* B4 Nb1 Ti1 (space group P6/mmm): r2SCAN computed Eg 0.00 eV
* Cs2 Ni1 O4 Tl1 (space group Cmc2₁): r²SCAN+U computed Eg 1.73 eV
* Co6 Zn1 (space group R3̄): r2SCAN computed Eg 0.00 eV
* Ca3SnTe4 (space group R-3m): HSE06 computed Eg 1.92 eV
* Bi2 O1 Se2 (space group Pnma): r2SCAN computed Eg 1.40 eV
* Cu3 La1 O12 Rh4 (space group Im3̄): r2SCAN computed Eg 0.05 eV
* antifluorite potassium polonide: r²SCAN+rVV10 computed Eg 2.00 eV
* Ca3GaAs3 (space group Pnma): G0W0 with spin-orbit coupling computed Eg 1.26 eV
* SrCaAsCl (space group R-3m): r²SCAN+rVV10 computed Eg 1.39 eV
* Li5 Mo3 O10 V2 (space group P1): r²SCAN+U+rVV10 computed Eg 1.09 eV
* I5 Po1 Ta3 (space group P1̄): HSE06 computed Eg 1.05 eV
* lithium perchlorate (space group F4̄3m): r2SCAN computed Eg 6.82 eV
* As1 Li7 O10 Si2 (space group C2): HSE06 computed Eg 6.63 eV
* boron nitride (space group R3m): HSE06 computed Eg 6.92 eV [observed: BN (phase not stated): band gap = 6.4 eV (300 K, indirect)]
* MnP-type FeP (space group Pnma): PBE computed Eg 0.00 eV
* lutetium oxyiodide (space group P4/nmm): G0W0 with spin-orbit coupling computed Eg 5.02 eV
* Mn1 Ni6 V1 (space group Cmmm): r²SCAN+rVV10 computed Eg 0.00 eV
* As2 Fe1 Mg1 Mn1 (space group P4̄m2): r2SCAN computed Eg 0.10 eV
* Cs2 F7 Pa1 (space group C2/c): r2SCAN computed Eg 4.61 eV
* Ag2 Cl5 Pd1 (space group P1̄): HSE06 computed Eg 0.75 eV
* LaSiBO₅ stillwellite (space group P3₁21): r2SCAN computed Eg 5.02 eV
* Br2 Cl1 I3 (space group Cmcm): HSE06 computed Eg 2.36 eV
* F3 Rb1 V1 (space group P6₃/mmc): HSE06 computed Eg 3.48 eV
* Ag1 Li1 Se1 (space group Fddd): HSE06 computed Eg 1.35 eV
* Be2 Cu1 Ga1 Se4 (space group I4̄2m): r²SCANh computed Eg 2.69 eV
* chalcopyrite-ordered Ga₂SbAs: HSE06 computed Eg 1.07 eV [observed: GaAs0.5Sb0.5 (alloy, F-43m): band gap = 0.81 eV]
* Lu4P2S3 (space group Cm): HSE06 computed Eg 0.89 eV
* Cs2LiPO4 (space group Cmc21), start: r²SCAN: GW (G0W0@r²SCAN) computed Eg 7.65 eV
* lead iodide (space group Pnma): HSE06 computed Eg 2.96 eV [observed: PbI2 (P-3m1): band gap = 2.32 eV (298 K, direct)]
* Na1 O3 Tc1 (space group Pnma): PBEsol computed Eg 0.00 eV
* Pb3 Pd1 (space group Cmce): r2SCAN computed Eg 0.00 eV
* CsCdAs (space group P63/mmc), start: r²SCAN: GW (G0W0@r²SCAN) computed Eg 0.45 eV